Simulation summary

| formula | case | functional | remark | result |
|---|---|---|---|---|
| bare CoSi2(111), ending in a Si-Co-Si trilayer | ordered monolayer of the phosphonic acid C4H11O3P (R-PO(OH)2 → RPO3H* + ½ H2, R = butyl) | rev-vdW-DF2 | not checked against measurements; a small difference, which magnifies errors; at one density or more, a packing that reacted further is lower, so the layer may not last; at one density or more, a proton has passed between the heads, so the equation gives their average form; at one density or more, includes a rearrangement of the surface | reaction energy per added molecule (on going from 3.28 to 4.10 per nm², negative if favourable) -2.4 eV |
| In_Ta in ε-TaN(10-11) (N termination, site depth 3.7 Å) | - | r²SCAN+rVV10 on rescaled rev-vdW-DF2 geometries | the same calculation in rev-vdW-DF2 missed its lab check on pure metals; metastable, as a structure with a displaced host atom lies lower | substitution energy (In taken from gaseous InH3 minus 3/2 H2, Ta returned to solid Ta) 3.08 eV |
| amorphous oxide with a metal composition of In:Ga:Zn = 3:1:2 | Ga atom (bonded to 4 O; 3.31 Å from the defect) at an O vacancy holding one H (charge -1; as H on metal; the missing O was bonded to 1 In and 2 Zn; nearest metals Zn at 1.8 Å, In at 1.9 Å, Zn at 1.9 Å, In at 3.1 Å and Ga at 3.5 Å) | r2SCAN meta-GGA | not checked against measurements; a learned potential made the glass; it may ionize in a larger cell; metals trap two of the electrons, and in HSE06 such forms are almost never as stable as charge +1; without the cell's charged background, about 0.2 eV higher per unit of positive charge; with the core hole its sign may differ | initial-state Ga 1s binding-energy shift (relative to its element's mean in the defect-free film) 0.16 eV; initial-state Ga 1s binding-energy shift (relative to the same atom without the defect) -0.12 eV |
| cubic CdTe | phosphorus-vacancy pair (P_Te–v_Cd), charge -2, C3v symmetry | PBEsol at r²SCAN's lattice | - | mean distance from P to 3 Cd neighbours (for the defect's P, 64-site cell, one k-point) 2.515 Å |